Formula; Space group; Case; Theory; Remark; Surface energy [J/m²]
Mg3Zr2; R-3m; (0001) surface, 12.9 Å film; r2SCAN+SOC; doubtful: it includes the strain energy of another functional's geometry; 2.1
IrNiGe2; Pmc21; (110) surface, 9.1 Å film; PET-OMat-S (machine-learned potential); -; 1.2
LaCuIn3; I4mm, No. 107; (100) surface plane, film thickness 4.5 Å; DFT (r2SCAN); -; 0.9
WPt3Ni; C2/c, No. 15; (010) surface plane, film thickness 13.7 Å; DFT-PBEsol; -; 2.6
MgTi4N5; Immm, No. 71; (010) surface plane, film thickness 4.2 Å; PET-MAD-S 1.6 (machine-learned potential); -; 1.5
Ba2Sn3O8; C2/m, No. 12; (110) surface plane, film thickness 11.4 Å; rigid-ion Morse (force field); -; 1.1
BeZn4S5; R3m, No. 160; (11-20) surface plane, film thickness 5.6 Å; HISS; doubtful: it includes the strain energy of another functional's geometry; 0.5
K3In2Br5; I4/mmm, No. 139; (110) surface plane, film thickness 13.0 Å; DFT-PBEsol; -; 0.1